Calculated properties

## tantalum palladium telluride Ta2Pd9Te (#123), Nb_Ta center, 1 out of 4
hybrid DFT (HSE06) results
ΔE_sub: 0.3 eV

## Hf1 S3 Sn1 Te1 (#156), Cl_S center (site 1 of 3), 1 out of 12
rVV10 results
ΔE_sub: 0.1 eV